Computed values

## O interstitial near the amorphous HfO2/amorphous InGa3Zn2O8 interface, 0.1 Å past interface 2 into the amorphous HfO2, for q = +2 bound to 1 In + 2 O, for q = -2 bound to 2 Ga + 1 In + 1 Zn
HSE06 hybrid DFT results
remark: one site in one model; the glass itself may hold the carrier; the defect moves or rebonds away from this site; this method missed its lab check
0/-2 CTL referenced to the VBM of amorphous InGa3Zn2O8: 2.24 eV
trap depth below the conduction band of amorphous InGa3Zn2O8, 0/-2 transition: 0.62 eV
0/-2 CTL referenced to the VBM of amorphous HfO2: 2.10 eV
trap depth below the conduction band of amorphous HfO2, 0/-2 transition: 3.45 eV

## beta-Ga2O3 (C2/m), Be on Ga's site, on the Ga site with 4 O neighbours at a mean 1.84 Å, net spin 2 μB at charge +1 and 1 μB at charge 0
DD-r²SCAN results
remark: the same atoms are lower as another defect; the carrier changes its orbital on the way; from an extrapolated curve; such barriers missed their lab check, and real ones can be far lower
classical electron trapping barrier from configuration-coordinate potential energy curves, defect charge +1 before capture: 1.45 eV